DFT results

formula & case & method & remark & result \\
\hline
acac* + H$_2$O$_2$* → Hacac* + OOH* on Rh(111) & Hacac: acetylacetone (enol), acac: acetylacetonate & rev-vdW-DF2 & not checked against measurements; a bond is so stretched that an adsorbate may be little more than its pieces & reaction energy (each species adsorbed separately) -0.15 eV \\
Cu(100) + 11.8 O/nm² (adsorbed on the bare surface) & reaction H2O(g) → O(surface) + H2(g), A = 1.01 nm² per surface cell & r2SCAN+rVV10 & this method missed its lab check; a rebuilt layer, which a real surface needn't reach & mean reaction energy (from zero up to this coverage) 0.75 eV \\
reaction SiH3N(CH3)2* → SiH2N(CH3)2* + H* on Ni-terminated δ-Ni2Si(100) (axes b < a < c) precovered with 1.3 iPr-amd per nm² & 1.57 nm² cell, iPr-amd: N,N'-diisopropylacetamidinate & RPBE//rev-vdW-DF2 & the surface itself rearranges; the layer rearranges into a higher form than its reference, and a lower one may exist & activation barrier from the adsorbed reactant 0.44 eV \\
free pair of neutral manganese and zinc atoms & spin-polarized (unrestricted), lowest state found & scalar-relativistic LDA & unlike r2SCAN's & net number of unpaired spins (0.6 Å apart) 1; net number of unpaired spins (0.9 Å apart) 1; net number of unpaired spins (1.6 Å apart) 3 \\